NiRuSc2 [Fm-3m, No. 225] was studied in r²SCAN, where its cell volume per atom equals 16 Å^3/atom.

RuPdAs [F-43m] (on the lattice of RuPdP) was studied in HSE, where its calculated VBM–CBM gap equals 0.0 eV.

Within GGA-PBEsol, Hf5Pd [Cmmm, No. 65] (+0.5% uniaxial strain along [100]) is found to have a cell volume per atom of 20 Å^3/atom.

Hf2NbTl [Cmcm, No. 63] was studied in GGA-PBEsol, where its lowest ω_opt(Γ) (< 0 if imaginary) equals 52.13 cm⁻¹.